Computed values

Formula, Space group, System, Functional, Remark, Result
Mg₆SiO₈, #225, "Au atom occupying a Mg lattice site (Au_Mg), substituted fraction x = 1/12", LDA, doubtful, net spin moment of the cell 0.499 μB; largest spin moment on one atom 0.250 μB
La₂Pd₅Ge₂, #123, "neutral Pd on the Ge site (Pd_Ge), 36 atoms per supercell, pure elements as reference", GGA-PBEsol, -, defect formation energy 0.50 eV
V₂Nb₃Ta₂C₇, #160, -, PBEsol+DMFT, -, largest lasting moment of a d shell in the paramagnet 0.190 μB; largest instantaneous moment of a d shell 1.780 μB
La₃Cu₂Sn₂, #71, -, r2SCAN+D3(BJ)-ATM, doubtful: it includes the strain energy of another functional's geometry, energy of formation -0.60 eV/atom
TaSi₂C₃, #36, -, PET-OMat-S (machine-learned potential), -, bulk modulus 205 GPa
NbCl4, C2/m, -, HSE06+D3(BJ), -, calculated band gap 2.05 eV
CaMg₄Ir, #51, "neutral Ir on the Mg site (Ir_Mg) (site 1 of 3), cell size N_atoms = 24", r2SCAN+rVV10, -, density of states within about 0.4 eV of the Fermi level 0.510 states/eV per atom
FeCo₅Zn₂ (100) surface, #139, 7.9 Å thick film, r²SCAN, -, work function 4.83 eV
Cs₂Mg₂Zn₆As₃P₃, #5, -, r2SCAN-L, -, mean electron mass 0.25 m_e
Heusler TiPd₂Sn, -, "Ag atom occupying a Pd lattice site (Ag_Pd), substituted fraction x = 1/16", r2SCAN+rVV10, -, density of states within about 0.4 eV of the Fermi level 0.572 states/eV per atom
Sc₇GaN₈, #12, "neutral vacant N site (Va_N) (site 3 of 4), 32 atoms per supercell, pure elements as reference", HSE, doubtful: it includes the strain energy of another functional's geometry, defect formation energy 3.98 eV
Al₃As₂Sb, #6, "neutral Sb on the As site (Sb_As) (site 3 of 4), 48 atoms per supercell, pure elements as reference", PET-OMat-S+D3(BJ) (machine-learned potential), -, defect formation energy 0.68 eV
Sc₃AlTe₆, #148, -, SevenNet-l3i5 (machine-learned potential), -, elastic constant C44 23.35 GPa; highest zone-centre vibration of the computed cell 259.0 cm⁻¹; energy of mixing from Sc2Te3 and Al2Te3 in the R-3 structure 12.33 meV/atom; Poisson's ratio (Hill average) 0.278; longitudinal speed of sound in a polycrystal 3.445 km/s; transverse speed of sound in a polycrystal 1.909 km/s
Fe₂Al (001) surface, #141, 11.2 Å thick film, GGA-PBEsol, -, work function 4.47 eV
Ba₄Ag₃Ga, #25, "neutral vacant Ba site (Va_Ba) (next to 6 Ag and 1 Ga), 32 atoms per supercell, pure elements as reference", PET-OMat-S (machine-learned potential), -, defect formation energy 1.36 eV
SrAuBi (112̄0) surface, #186, 7.2 Å thick film, HSEsol+SOC, "doubtful: the k-points may have missed a band edge, or a crossing of bands", electron affinity 3.54 eV